## Ba5Se2S2Te (space group Immm)
GGA-PBEsol results
E_form: -1.99 eV atom⁻¹

## HfGaCr3Se8 (space group R3m), V(Cr)^{0}, vs. pure elements, 26 atoms/cell
r2SCAN+rVV10 results
remark: doubtful: it includes the strain energy of another functional's geometry
energy of formation: 4.10 eV